compound & system & theory & remark & desorption energy of the gaseous product [eV] \\
\hline
α-cristobalite SiO2 cut along the (101) plane and hydroxylated to 4.9 Q³ Si–OH groups per nm² & etch step (*O)3SiF + H2O(g) + H2O(g) → (*O)2SiF(OH) + *OH + H2O(g) (H2O breaking the Si-O back bond, with a second H2O as the proton's relay), 1.63 nm² slab model & RPBE//r²SCAN+rVV10 & not checked against measurements; a better way to the gas may need less & 0.12 \\
2×1-reconstructed Si(100) with OH and H sharing each dimer and no alternation of the OH side along the row & reaction O-H* + O-Si(SiCl3)Cl2* → (O)2Si(SiCl3)Cl* + HCl (later ligand exchange; following O-H* + Si2Cl6 → O-Si(SiCl3)Cl2* + HCl; the grafted Si is bonded to one O of the surface; SiCl3 = trichlorosilyl), lateral cell area of 1.18 nm² & rev-vdW-DF2//r²SCAN+rVV10 & not checked against measurements; includes a rearrangement after desorption; may be largely strain & -0.25 \\